DFT results

a-Al0.71Nb0.29O1.79 by r2SCAN+rVV10 (remark: a learned potential made the glass; this method failed its lab check; its conductivities tend to be low) -> kAF (T = 300 K) 1.11 W/m-K, 300 K thermal diffusivity 0.463 mm²/s
a-In0.4Ga0.32Zn0.28Ox by r2SCAN+rVV10 (remark: a learned potential made the glass; this method failed its lab check; its conductivities tend to be low) -> kAF (T = 300 K) 0.802 W/m-K, 300 K thermal diffusivity 0.307 mm²/s
amorphous lanthanum hafnium silicon oxynitride (Hf/(La+Hf+Si) = 0.38, Si/(La+Hf+Si) = 0.16, N/(N+O) = 0.06) by r2SCAN+rVV10 (remark: a learned potential made the glass; this method failed its lab check; its conductivities tend to be low) -> kAF (T = 300 K) 0.683 W/m-K, 300 K thermal diffusivity 0.312 mm²/s
a-Bi0.53Pb0.28Al0.19O1.36 by r2SCAN+rVV10 (remark: a learned potential made the glass; this method failed its lab check; its conductivities tend to be low) -> kAF (T = 300 K) 0.425 W/m-K, 300 K thermal diffusivity 0.224 mm²/s
a-Te0.82Si0.18 by r2SCAN+rVV10 (remark: a learned potential made the glass; this method failed its lab check; its conductivities tend to be low) -> kAF (T = 300 K) 0.125 W/m-K, 300 K thermal diffusivity 0.114 mm²/s
a-Ti0.67Si0.21Hf0.12O2 by r2SCAN+rVV10 (remark: a learned potential made the glass; this method failed its lab check; its conductivities tend to be low) -> kAF (T = 300 K) 0.971 W/m-K, 300 K thermal diffusivity 0.404 mm²/s
amorphous Hf42Al25La21Zr12 oxide by r2SCAN+rVV10 (remark: a learned potential made the glass; this method failed its lab check; its conductivities tend to be low) -> kAF (T = 300 K) 0.802 W/m-K, 300 K thermal diffusivity 0.335 mm²/s
a-In0.47Zn0.27W0.16Ga0.1O1.6 by r2SCAN+rVV10 (remark: a learned potential made the glass; this method failed its lab check; its conductivities tend to be low) -> kAF (T = 300 K) 0.704 W/m-K, 300 K thermal diffusivity 0.285 mm²/s
a-Te0.61Ge0.2Ag0.19 by r2SCAN+rVV10 (remark: a learned potential made the glass; this method failed its lab check; its conductivities tend to be low) -> kAF (T = 300 K) 0.162 W/m-K, 300 K thermal diffusivity 0.120 mm²/s
amorphous Si47Y31Al22 oxide by r2SCAN+rVV10 (remark: a learned potential made the glass; this method failed its lab check; its conductivities tend to be low) -> kAF (T = 300 K) 0.820 W/m-K, 300 K thermal diffusivity 0.386 mm²/s
amorphous Al50Si30Y20 oxide by r2SCAN+rVV10 (remark: a learned potential made the glass; this method failed its lab check; its conductivities tend to be low) -> kAF (T = 300 K) 0.932 W/m-K, 300 K thermal diffusivity 0.436 mm²/s
amorphous silicon-carbon-hydrogen (57 at.% Si, 8 at.% C and 35 at.% H, ρ = 2.213 g/cm³) by r2SCAN+rVV10 (remark: a learned potential made the glass; the alloy has partly unmixed; this method failed its lab check; its conductivities tend to be low) -> kAF (T = 300 K) 0.592 W/m-K, 300 K thermal diffusivity 0.310 mm²/s